DFT results

platinic oxide (No. 60) / DFT-r2SCAN / density 11.72 g/cm3 / E$_{coh}$ 4.38 eV atom⁻¹ [experimental value: PtO2 (P-3m1): density = 10.2 g/cm³]
NiPt3O6 (Cmmm) / r2SCAN+U / density 11.01 g/cm3 / signed distance to the hull of all other phases (positive above) -21 meV per atom
AlPt$_{2}$Sc (No. 194) / DFT-r2SCAN / density 11.32 g/cm3 / signed distance to the hull of all other phases (positive above) 15 meV per atom / E$_{coh}$ 5.98 eV atom⁻¹ / electronic density of states at the Fermi level N(E$_{F}$) 0.64 per eV per atom
Al$_{2}$MnNi$_{4}$Si (No. 166) / DFT-r2SCAN / density 6.66 g/cm3 / signed distance to the hull of all other phases (positive above) 65 meV per atom / E$_{coh}$ 4.74 eV atom⁻¹ / electronic density of states at the Fermi level N(E$_{F}$) 0.42 per eV per atom
Hf15TiO32 (R3m) / DFT-r2SCAN / density 10.26 g/cm3 / E$_{coh}$ 7.69 eV atom⁻¹
N$_{2}$O$_{9}$Ti$_{7}$ (No. 12) / DFT-r2SCAN / density 4.40 g/cm3 / signed distance to the hull of all other phases (positive above) 29 meV per atom / E$_{coh}$ 6.73 eV atom⁻¹ / electronic density of states at the Fermi level N(E$_{F}$) 0.34 per eV per atom
CoMg$_{3}$O$_{4}$ (No. 166) / r2SCAN+U / density 4.33 g/cm3 / signed distance to the hull of all other phases (positive above) 6 meV per atom
GeLi$_{2}$Na$_{4}$S$_{2}$Sb (No. 1) / vdW-DF3-opt2 / density 2.62 g/cm3 / signed distance to the hull of all other phases (positive above) 128 meV per atom
OsP$_{8}$Ru (No. 163) / DFT-r2SCAN / density 5.98 g/cm3 / signed distance to the hull of all other phases (positive above) 210 meV per atom / E$_{coh}$ 4.43 eV atom⁻¹
S$_{2}$Sc$_{3}$Te$_{2}$ (No. 12) / DFT-r2SCAN / density 4.52 g/cm3 / signed distance to the hull of all other phases (positive above) 51 meV per atom / E$_{coh}$ 5.00 eV atom⁻¹ / electronic density of states at the Fermi level N(E$_{F}$) 0.30 per eV per atom
O$_{3}$PtZn (No. 161) / DFT-r2SCAN / density 9.68 g/cm3 / signed distance to the hull of all other phases (positive above) 62 meV per atom / E$_{coh}$ 4.12 eV atom⁻¹
C$_{4}$Cd$_{3}$Ti$_{7}$ (No. 166) / DFT-r2SCAN / density 6.02 g/cm3 / signed distance to the hull of all other phases (positive above) -2 meV per atom